Ti3W (Fm-3m) / r2SCAN meta-GGA / W-projected spin moment magnitude from a calculation with spin-orbit coupling: 0.42 μ_B / net spin moment with SOC: 2.15 μB per formula unit
weberite-type Gd3TaO7 (C2221) / r2SCAN meta-GGA / Gd-projected spin moment magnitude from a calculation with spin-orbit coupling: 6.82 μ_B
VAu4 (I4/m) / r2SCAN meta-GGA / V-projected spin moment magnitude from a calculation with spin-orbit coupling: 2.31 μ_B
TiTaO4 (I41md) / r2SCAN+U / Ti-projected spin moment magnitude from a calculation with spin-orbit coupling: 0.68 μ_B